BN (boron nitride) (F$\bar{4}$3m), native nitrogen interstitial, charge +1, spin 1, about D2d symmetry, nucleus: B with 4 N at 1.56 to 1.59 Å, 3.85 Å from the atom with the most spin, mean of 4 alike / r2SCAN on HSE06 geometries / nuclear quadrupole coupling constant of ¹¹B: 0.37 MHz / integrated spin magnetization in the atom's Voronoi volume: 0.000 electrons